Formula & Case & Functional & Remark & Stable charge with the Fermi level at the VBM of amorphous InGaZnO4 [e] & Stable charge with the Fermi level at the CBM of amorphous InGaZnO4 [e] \\
\hline
an O vacancy near the interface of amorphous SiO2 on amorphous InGaZnO4 & 3.3 Å into the amorphous InGaZnO4 from interface 1, at a site bonded to 1 Ga + 1 In + 2 Zn & TASK & one site in one model; shallow levels aren't counted; includes a wider rearrangement of the stack; a lower structure may be missing & 2 & 0.00 \\
O vacancy with 2 neighboring O replaced by 2 N, near the a-Al2O3/a-InGaZnO4 interface & 2.0 Å into the a-Al2O3 from interface 1 & HSE & one site in one model; shallow levels aren't counted; includes a wider rearrangement of the stack & 4 & 1 \\